{"formula": "Al2GaV6", "sg": "P-1, no. 2", "xc": "DFT (r2SCAN)", "PDOS(EF) of vanadium 3d orbitals per eV per atom of V": 1.02, "PDOS(EF) of gallium 4s orbitals per eV per atom of Ga": 0.025, "PDOS(EF) of gallium 4p orbitals per eV per atom of Ga": 0.14, "PDOS(EF) of aluminum 3p orbitals per eV per atom of Al": 0.12}
{"formula": "MgAgGa3", "sg": "P21/m", "xc": "DFT (r2SCAN)", "PDOS(EF) of silver 4d orbitals per eV per atom of Ag": 0.041, "PDOS(EF) of gallium 4s orbitals per eV per atom of Ga": 0.074, "PDOS(EF) of gallium 4p orbitals per eV per atom of Ga": 0.27}